| Compound | Symmetry | System | Theory | Remark | Result |
|---|---|---|---|---|---|
| ordered Ta$_2$Ga$_{0.5}$In$_{0.5}$C | P$\bar{6}$m2 | - | PET-OMat-S (machine-learned potential) | - | shear modulus (Hill average) 102.3 GPa; Young's modulus (Hill average) 257.6 GPa; elastic constant C11 300.7 GPa; elastic constant C12 106.2 GPa; elastic constant C13 125.1 GPa; elastic constant C33 287.3 GPa |
| ordered In$_{0.5}$Ga$_{0.5}$BP$_2$ | Amm2 | - | HISS | - | shear modulus (Hill average) 81.64 GPa; Young's modulus (Hill average) 199.3 GPa; Poisson's ratio (Hill average) 0.221; Vickers hardness (empirical estimate) 12.33 GPa; longitudinal speed of sound in a polycrystal 7.409 km/s; transverse speed of sound in a polycrystal 4.435 km/s |
| ordered MgSnSe$_{1.5}$Te$_{0.5}$ | Cm | - | CAM-B3LYP | - | calculated smallest direct gap 3.141 eV |
| Ta$_2$Co | I4/mcm | +1% (110) biaxial strain | r²SCAN+SOC | doubtful: the average over energy may be far from the value at the Fermi level itself, and can even change the other way | density of states within about 0.2 eV of the Fermi level 0.850 states/eV per atom |
| BaAg$_2$PtSi | I4mm | - | PET-OMAD-S (machine-learned potential) | - | shear modulus (Hill average) 29.32 GPa; Young's modulus (Hill average) 78.43 GPa; elastic constant C11 112.3 GPa; elastic constant C12 48.75 GPa; elastic constant C13 72.26 GPa; elastic constant C33 122.2 GPa |
| ordered Ga$_{0.8}$Al$_{0.2}$N | I$\bar{4}$ | - | r²SCAN | - | mean electron mass 0.21 m_e |
| Pt$_3$Al | Pm$\bar{3}$m | +1.6% biaxial (110) strain at constant perpendicular cell length | r²SCAN+SOC | - | density of states within about 0.2 eV of the Fermi level 0.642 states/eV per atom; mean Fermi velocity 3.538 10⁵ m/s; energy relative to the unstrained cell 12.62 meV/atom; mean in-plane stress, positive in tension 8.235 GPa |
| In5N3Sb2 | R-3m | - | PET-OMat-S (machine-learned potential) | - | volume 19.0 Å³/atom |